Simulation summary

Hf5Si4 (100) surface in P41212, no. 92; r²SCAN; surface energy 2.10 J m⁻²
Rb2HgSe2 (010) surface in Ibam, no. 72; r2SCAN+rVV10; surface energy 0.23 J m⁻²
CuMg2InTe4 (110) surface in I-42m, no. 121; r2SCAN+rVV10; surface energy 0.46 J m⁻²
NiGa15Si16O48 in P31m, (10-11) surface; r²SCAN; surface energy 1.24 J m⁻²
ZrTiPd in Amm2, (100) surface; r2SCAN+rVV10; surface energy 2.02 J m⁻²
GdMgIn (10-10) surface in P-62m, no. 189; r2SCAN+rVV10; surface energy 1.31 J m⁻²
Nb15AgB16 (241) surface in Cmm2, no. 35; r²SCAN; surface energy 2.91 J m⁻²
Pd2Te (111) surface in Cmc21, no. 36; r²SCAN (remark: perhaps lowered by a distortion); surface energy 0.49 J m⁻²
InGa7N8 (001) surface in Cm, no. 8; r²SCAN; surface energy 1.74 J m⁻²
NiAuSn2 (10-11) surface in P-3m1, no. 164, nonmagnetic calculation; LDA; surface energy 1.27 J m⁻²
calcium pyrosulfate (001) surface in P21/c, no. 14; r²SCAN; surface energy 0.30 J m⁻²
chalcopyrite BeSnAs2 (112) surface; r2SCAN+rVV10 (remark: may be polar); surface energy 1.02 J m⁻²
MnFe3Al4 (103) surface in P4/mmm, no. 123; r²SCAN; surface energy 1.72 J m⁻²
InTe2 (130) surface in Cmcm, no. 63; r2SCAN+rVV10; surface energy 0.34 J m⁻²
Cu3Cd2O5 (001) surface in Cmmm, no. 65; r²SCAN (remark: may be polar); surface energy 1.13 J m⁻²
TCNE (110) surface in P21/c, no. 14; r2SCAN+rVV10; surface energy 0.18 J m⁻²